{"formula": "indium orthoniobate", "sg": "No. 13", "case": "As-on-Nb substitution, site fraction 1/4", "xc": "vdW-DF3-opt2", "substitution energy [eV]": 6.13}